Calculated properties

α-cristobalite SiO2(101) surface with 4.9 single silanol groups per nm², surface O atom (bonded to Si, and to Hf of the adsorbate; 0.3 Å below the adsorbate-free surface's top heavy atom) beside the adsorbed product of the step O-Hf(C5H5)(NMe2)2* + H2O2 → O-Hf(C5H5)(NMe2)(OOH)* + HNMe2 (earlier: HfCp(NMe2)3 binds at O-H and loses NMe2 as HNMe2), surface concentration Γ = 0.61 nm⁻² | r2SCAN on r2SCAN+rVV10 geometries (remark: the product may have lower forms) | Bader charge on O in the ground state: -1.49 e | Bader charge on O in the core-hole state, including the charge of the hole: -0.85 e
a-Al2O3 with OH coverage of 7.2 nm⁻², surface O atom (bonded to H and Al, and to Si of the adsorbate; 0.1 Å below the adsorbate-free surface's top heavy atom) beside intact adsorbed SiMeCl3, surface concentration Γ = 0.90 nm⁻² | r2SCAN on r2SCAN+rVV10 geometries (remark: one small patch, and a learned potential made the glass; the surface is metastable, as it has a lower form; at best metastable, as a reacted form is lower; a bond of the surface opens) | Bader charge on O in the ground state: -1.57 e | Bader charge on O in the core-hole state, including the charge of the hole: -1.13 e
a-HfO2 with OH coverage of 6.7 nm⁻², surface O atom (bonded to H and Hf, and to Zr of the adsorbate; level with the adsorbate-free surface's top heavy atom; one of 2 alike) beside reacted Zr(NMe2)4 (turned into C8H25N4Zr (with H from the slab, on Hf and O)), surface concentration Γ = 0.84 nm⁻² | r2SCAN on r2SCAN+rVV10 geometries (remark: one small patch, and a learned potential made the glass; other products may be lower) | Bader charge on O in the ground state: -1.34 e | Bader charge on O in the core-hole state, including the charge of the hole: -0.82 e | full span of initial-state O 1s XPS shifts within the set of like atoms (highest − lowest): 0.11 eV